Computed values

Ge-for-Ga substitution at a Ga dangling bond with three N back-bonds near the interface of SiO2 on polar Al0.25Ga0.75N surfaces, Al0.25Ga0.75N side of interface 1 with SiO2 (Al0.25Ga0.75N(0001), metal polarity), distance 0.6 Å by hybrid DFT (HSE06) (remark: one site in one model; includes a wider rearrangement of the stack; a hybrid's energy for a metal is a doubtful reference; not checked against measurements) => passivation reaction energy (negative if exothermic) exchanging atoms with Ge and α-Ga (Fermi level at mid-gap of Al0.25Ga0.75N) 1.13 eV